Simulation summary

Compound, Case, Theory, Remark, Shortest distance from the molecule's Si to the surface's Cl [Å]
2×1 reconstruction of the Si₀.₅Ge₀.₅ (100) surface terminated with one chlorine per dimerized atom, "SiH4 adsorbed, cell footprint 1.22 nm²", r2SCAN+rVV10, one random arrangement of the alloy, 3.62